| formula | system | functional | remark | log10 of an upper bound on the high-pressure rate constant in s⁻¹ at 200 °C | log10 of an upper bound on the high-pressure rate constant in s⁻¹ at 300 °C | log10 of an upper bound on the high-pressure rate constant in s⁻¹ at 400 °C |
|---|---|---|---|---|---|---|
| the gas-phase reaction [AgI]2 → 2 AgI | - | a collision-limit estimate on ωB97M-V//PBE0-D3(BJ) | not checked against measurements | -4.2 | -0.5 | 2.1 |
| gas-phase reaction Ti(C5Me5)I3 → Ti(C5Me5)I2 + I | - | a collision-limit estimate on r2SCAN-D4//PBE0-D3(BJ) | not checked against measurements; the functionals disagree widely | -8.6 | -4.1 | -0.9 |
| gas-phase reaction HfF(OH)3 → HfF(OH)2 + OH | - | a collision-limit estimate on ωB97M-V//PBE0-D3(BJ) | not checked against measurements | -42.5 | -32.1 | -24.8 |
| gas-phase reaction P(iPr)3 → P(iPr)2 + iPr | - | a collision-limit estimate on CCSD(T)//PBE0-D3(BJ) | not checked against measurements | -9.7 | -4.4 | -0.8 |
| gas-phase reaction AgCl(NCMe) → AgCl + MeCN | NCMe: acetonitrile | a collision-limit estimate on PBE0-D3(BJ) | not checked against measurements | 4.6 | 6.8 | 8.4 |
| gas-phase reaction SiF3(OSiMe3) → SiF3 + OSiMe3 | - | a collision-limit estimate on ωB97M-V//PBE0-D3(BJ) | not checked against measurements | -48.3 | -36.5 | -28.2 |
| gas-phase reaction GeMe3(dmae) → GeMe3 + dmae | dmae: 2-dimethylaminoethoxo | a collision-limit estimate on ωB97M-V//PBE0-D3(BJ) | not checked against measurements | -22.7 | -15.2 | -9.9 |
| gas-phase reaction LaCp2(hmds) → LaCp2 + hmds | hmds: bis(trimethylsilyl)amido | a collision-limit estimate on r2SCAN-D4//PBE0-D3(BJ) | not checked against measurements | -27.6 | -19.1 | -13.1 |
| gas-phase reaction [La(vinyl)3]2 → 2 La(vinyl)3 | - | a collision-limit estimate on ωB97M(2)//PBE0-D3(BJ) | not checked against measurements | -2.2 | 1.7 | 4.3 |
| the gas-phase reaction Hf(OMe)3(OEt) → Hf(OMe)3 + OEt | - | a collision-limit estimate on ωB97M-V//PBE0-D3(BJ) | not checked against measurements | -32.3 | -22.9 | -16.3 |
| gas-phase reaction AlCl2(OCH2CF3) → AlCl2 + OCH2CF3 | - | a collision-limit estimate on CCSD(T)//PBE0-D3(BJ) | not checked against measurements | -35.0 | -25.4 | -18.7 |
| the gas-phase reaction ZnH(SiH3) → Zn(SiH3) + H | - | a collision-limit estimate on ωB97M(2)//PBE0-D3(BJ) | not checked against measurements | -18.7 | -12.5 | -8.1 |